DFT results

Compound & Space group & System & Functional & Remark & Result \\
\hline
ordered Sn$_{0.25}$Si$_{0.75}$ & Cmcm & (001) in-plane biaxial strain of -1% & LDA & - & volume 22 Å³/atom \\
Cu2In3 & P-3m1 & - & MACE-MPA-0 (machine-learned potential) & - & volume 20 Å³/atom \\
Ga$_{2}$NbTi & P4/mmm & - & PBEsol & - & phonon-limited resistivity at 300 K 18 μΩ cm \\
HfS$_{2}$Te$_{2}$Zr & Cm & - & rVV10 & - & lowest optical phonon at the zone centre (negative if imaginary) 59.59 cm⁻¹ \\
In2Ga2Se3Te & Cm & -1% biaxial strain in the (100) plane & rVV10 & - & volume 29 Å³/atom \\
3R-molybdenum(IV) selenide & - & +2.4% (0001) biaxial strain, out-of-plane dimension fixed & rev-vdW-DF2 & - & energy relative to the unstrained cell 14.79 meV/atom; mean in-plane stress, positive in tension 4.774 GPa \\
K4H2O2BrCl & Pm & - & r2SCAN & without LO-TO splitting & highest zone-center phonon frequency 3771 cm-1 \\
BaBi$_{2}$O$_{4}$ & C2/m & - & LDA & - & calculated smallest direct gap 2.613 eV \\